| formula | system | functional | remark | IP_vert [eV] | AIE [eV] | AEA [eV] | anion VDE [eV] |
|---|---|---|---|---|---|---|---|
| gaseous InMe2Br | name: bromodimethylindium | ωB97M-V//ωB97X-D3(BJ) | not checked against measurements | 9.53 | 8.86 | 0.88 | 1.80 |